First-principles data

When Ba2SrYO4 (P2/m) is calculated with r2SCAN meta-GGA, the permittivity at 633 nm (ε1) is 0.68 and the permittivity at 633 nm (ε2) is 0.76.

We ran r2SCAN meta-GGA on Sc2PtAl3 (R-3m) and found that its permittivity at 633 nm (ε1) is -6.5 and its permittivity at 633 nm (ε2) is 18.

We ran r2SCAN meta-GGA on CoGe (P63/mmc) and found that its permittivity at 633 nm (ε1) is -2.8 and its permittivity at 633 nm (ε2) is 10.

We ran r2SCAN meta-GGA on Y5NiPb3 (P6_3/mcm) and found that its permittivity at 633 nm (ε1) is 3.2 and its permittivity at 633 nm (ε2) is 16.

We ran r2SCAN meta-GGA on Zr5AgIn3 (P6_3/mcm) and found that its permittivity at 633 nm (ε1) is -2.1 and its permittivity at 633 nm (ε2) is 16.

We ran r2SCAN meta-GGA on Sc3Cu8Zn (R3m) and found that its permittivity at 633 nm (ε1) is -4.6 and its permittivity at 633 nm (ε2) is 19.

We ran r2SCAN meta-GGA on Y3Zr4 (P6_3/m) and found that its permittivity at 633 nm (ε1) is -4.0 and its permittivity at 633 nm (ε2) is 23.

We ran r2SCAN meta-GGA on SrCa2Pt2 (P4/mbm) and found that its permittivity at 633 nm (ε1) is -0.55 and its permittivity at 633 nm (ε2) is 17.

When Sc2CuSe (Cmcm) is calculated with r2SCAN meta-GGA, the permittivity at 633 nm (ε1) is -1.7 and the permittivity at 633 nm (ε2) is 7.7.

We ran r²SCAN+rVV10 on Sr3Ni2Sb4 (C2/m) and found that its permittivity at 633 nm (ε1) is 1.7 and its permittivity at 633 nm (ε2) is 14.

When ScRh3Ga2 (P-3m1) is calculated with r2SCAN meta-GGA, the permittivity at 633 nm (ε1) is 3.8 and the permittivity at 633 nm (ε2) is 17.

We ran r2SCAN meta-GGA on SrCuAuSi2 (I-4m2) and found that its permittivity at 633 nm (ε1) is 3.0 and its permittivity at 633 nm (ε2) is 8.8.